Simulation summary

Q: What does PET-MAD-S 1.6 (machine-learned potential) give for Al4AsBiP2 (I-4, no. 82)?
A: The bulk modulus is 65 GPa.

Q: What does MACE-MPA-0 (machine-learned potential) give for Ca_Np in neptunium disilicide (NpSi2) (C2/c, no. 15) (1 of 8 replaced)?
A: The substitution energy is -0.07 eV.

Task: estimate the r2SCAN result for BeZnSe2 (Pmc21).
Answer: volume 19.8 Å³/atom

Q: What does MACE-MPA-0 (machine-learned potential) give for a (110)-oriented MgRhScZn surface (F-43m, no. 216) (6.8 Å slab)?
A: The surface energy is 1.09 J/m2.

Task: estimate the r2SCAN result for the (001) surface of NaRhF6 (Fm-3m) (12.5 Å film) (remark: doubtful: the run may have ended in a false, metastable or unconverged electronic or spin state).
Answer: density of states within about 0.2 eV of the Fermi level 0.439 states/eV per atom and spin polarisation near the Fermi level -100 %

Q: What does r2SCAN+rVV10 give for Sr substituting for Ca in Ca2PdAl3 (P63/mmc) (1 in 12)?
A: The substitution energy is 0.50 eV.

Task: estimate the HSE06 result for a (100)-cut slab of NbPt (thickness ≈ 9 Å, V substituted for the outermost Nb).
Answer: density of states within about 0.2 eV of the Fermi level 0.578 states/eV per atom, spin polarisation near the Fermi level 9.16 % and largest spin moment on one atom 2.392 μB

Q: What does PBEsol give for Ce_La in As2LaRh5Sr (P4/mmm, no. 123) (1 of 4 replaced)?
A: The substitution energy is -0.90 eV.